DFT results

We ran hybrid DFT (HSE06) on an unsaturated bond on a C atom bonded to three Si atoms, close to the interface of SiO2 on 4H-SiC(1-100) (1.4 Å into the 4H-SiC from interface 2) (remark: one site in one model; this method failed its lab check) and found that its ε_vert(0 → -1) − E_VBM of 4H-SiC is 2.31 eV, its relaxation energy after the vertical transition from charge 0 to -1 is 0.60 eV, its ε_vert(-1 → 0) − E_VBM of 4H-SiC is 1.12 eV, its relaxation energy after the vertical transition from charge -1 to 0 is 0.60 eV and its mass-weighted displacement ΔQ between charge states 0 and -1 is 1.2 amu^½ Å. We ran hybrid DFT (HSE06) on an O-vacancy defect near the Al2O3–4H-SiC(0001) interface (4H-SiC(000-1)/a-Al2O3, C face, interface 2, 3.1 Å into a-Al2O3, site coordinated by 3 Al) (remark: one site in one model; a lower structure may be missing; this method missed its lab check; includes rebonding) and found that its ε_vert(+2 → +1) − E_VBM of 4H-SiC is 2.84 eV, its relaxation energy after the vertical transition from charge +2 to +1 is 1.82 eV, its ε_vert(+1 → +2) − E_VBM of 4H-SiC is -0.05 eV, its relaxation energy after the vertical transition from charge +1 to +2 is 1.07 eV and its mass-weighted displacement ΔQ between charge states +2 and +1 is 4.4 amu^½ Å.